Computed values

Crystal & Symmetry & System & Functional & Formation enthalpy [eV atom⁻¹] & observed \\
\hline
InSbO4 & I41md & non-spin-polarized & r²SCAN & -1.68 & - \\
Ba2Ag4O3 & C2/m & - & r²SCAN & -1.25 & - \\
LiSc4AlO8 & P63mc & non-spin-polarized & r2SCAN+U & -3.60 & - \\
3R-NbS2 & - & - & r2SCAN+rVV10 & -1.22 & NbS2 (phase not stated): formation enthalpy = -356 kJ/mol, or -1.23 eV/atom (298.15 K) \\
SrC2 & P2 & - & r²SCAN & -0.09 & SrC2 (I4/mmm): formation enthalpy = -75 kJ/mol (298 K) \\
Mo2Ga2C & P63/mmc & - & r²SCAN & -0.15 & - \\
NbRh2Pd & R-3m & - & r²SCAN & -0.53 & - \\
MnThN3 & Pm-3m & - & GGA-PBEsol & -0.89 & - \\
MgFe10V6O24 & C2/m & - & r²SCAN & -2.08 & - \\
Cu2C3S3 & P-1 & - & r²SCAN & 0.03 & - \\
Zr3FeC & Cmcm & - & r²SCAN & -0.39 & - \\
Mn3Se2S & Pmmn & - & r2SCAN+rVV10 & -0.98 & - \\